DFT results

## AgAu3CuIn4Pd3 [P3m1, #156]
SevenNet-0 (machine-learned potential) results
remark: doubtful: the cell and its end members may not have kept one structure
energy of mixing from Pd3AgCu4In4 and Pd3AgAu4In4 in the P3m1 structure: -3.102 meV/atom